Computed values

initially bare monoclinic HfO2(-111), after replacing 3.1 O per nm² by 2 Cl each, 1.31 nm² cell by r2SCAN+rVV10 => E_vac(modified) − E_vac(unmodified), each relative to the potential deep in the slab 1.13 eV